We ran HSE06 on LiRuF6 (space group P312) ((0001) in-plane biaxial strain of +2.4%) and found that its strain normal to the (0001) plane is -0.881 %.